{"formula": "zinc oxide", "case": "Mg in an interstitial position, q = +2", "xc": "HSE06", "remark": "rough, as an atom is too loosely held to be harmonic", "on-site force constant of Mg along the softest direction [eV/Å²]": 10.0, "Mg self-force constant in the principal direction of intermediate stiffness [eV/Å²]": 10.9, "on-site IFC of Mg (stiffest axis) [eV/Å²]": 14.2}
{"formula": "zinc-blende InAs", "sg": "F-43m", "case": "interstitial Mg, charge +2", "xc": "r²SCAN", "remark": "the host's gap nearly or wholly closes in this functional", "isotropic on-site force constant of Mg [eV/Å²]": 5.1}